Within DFT (r2SCAN), an O atom (bonded to 1 In, 1 Ga and 1 Zn; 2.67 Å from the defect) at an O vacancy holding one H (charge +1; as H on metal; the missing O was bonded to 1 In, 2 Ga and 1 Zn; nearest metals Ga at 1.7 Å, In at 2.5 Å, Ga at 2.6 Å, Zn at 2.7 Å and Ga at 3.4 Å) in reduced-density amorphous InGaZnO4 (ρ = 5.53 g cm⁻³) (remark: not checked against measurements; a learned potential made the glass; without the cell's charged background, about 0.2 eV higher per unit of positive charge; with the core hole its sign may differ) is found to have an initial-state O 1s binding energy relative to the average for oxygen in the defect-free film of -0.24 eV and an initial-state contribution to the O 1s binding energy shift, referenced to the same atom with no defect present of 0.04 eV.